Task: estimate the r²SCAN on r²SCAN+rVV10 geometries result for a surface Hf atom (bonded to 6 O, and to N of the adsorbate; 0.8 Å below the adsorbate-free surface's top heavy atom) beside intact adsorbed SiH3(NiPr2) on bare m-HfO2(-111) surface (adsorption density 0.76 nm⁻²) (remark: at best metastable, as a reacted form is lower).
Answer: Bader charge of Hf (ground state) 2.64 e and Bader charge of Hf (with the core hole, counting its charge) 2.74 e